Computed values

[r2SCAN+rVV10] β-phase Si3N4(0001) with mixed surface termination, 6.0 NH2 plus 6.0 NH per nm², etch step (*N)2SiF2 + HBr(g) → (*N)SiBrF2 + *NH (HBr breaking the Si-N back bond; once the site has reacted with 1 HF; the site also has a dative bond to *NH2), periodic surface cell, 1.50 nm² in area (remark: not checked against measurements; a proton is already shared or passed in the adsorbed state): adsorption energy before reaction (negative if bound) = -1.31 eV